crystal  symmetry  case  method  result
NiSn6Bi(110) surface  No. 12  17.1 Å film  r2SCAN+rVV10  density of states within about 0.2 eV of the Fermi level 0.412 states/eV per atom
ScRh4  No. 87  -  GGA-PBEsol  density of states within about 0.2 eV of the Fermi level 1.016 states/eV per atom; shear modulus (Hill average) 108.3 GPa; Young's modulus (Hill average) 278.7 GPa; elastic constant C11 336.1 GPa; elastic constant C12 144.5 GPa; elastic constant C13 169.3 GPa
InAlS3  No. 161  -  DFT-LDA  formation energy -0.96 eV/atom
Sc4ZrCu5  No. 123  -  MACE-MPA-0 (machine-learned potential)  volume 17.4 Å³/atom